Computed values

low-density amorphous InGaZnO4 (4.75 g/cm³), O atom (bonded to 2 In, 1 Ga and 1 Zn; 3.41 Å from the defect) at an O vacancy holding one H (charge -1; as H on metal; the missing O was bonded to 1 In, 1 Ga and 1 Zn; nearest metals Zn at 1.6 Å, Ga at 2.0 Å, In at 2.5 Å, Ga at 3.2 Å and Zn at 3.7 Å); r2SCAN (remark: such values missed their lab check; a learned potential made the glass; metals trap two of the electrons, and in HSE06 such forms are almost never as stable as charge +1); ¹⁷O C_Q: -3.16 MHz; electric field gradient asymmetry parameter: 0.61